Computed values

Q: What does PBEsol give for CaZnN (calcium zinc nitride) [P4/nmm]?
A: The volume per atom is 15.2 Å3/atom.

Q: What does r²SCAN+rVV10 give for Cs4Au2BiP (cesium gold bismuth phosphide) [Amm2]?
A: The heat of formation is -0.56 eV/atom.

Task: estimate the r²SCAN+rVV10 result for SrBiI (strontium bismuth iodide) [P2_1/m].
Answer: D_calc 6.62 g/cm3, E_coh 3.33 eV/atom and electronic density of states at the Fermi level N(EF) 0.048 per eV per atom

Q: What does PBEsol give for Ba2MgMoN4 [P3121]?
A: The heat of formation is -0.96 eV/atom.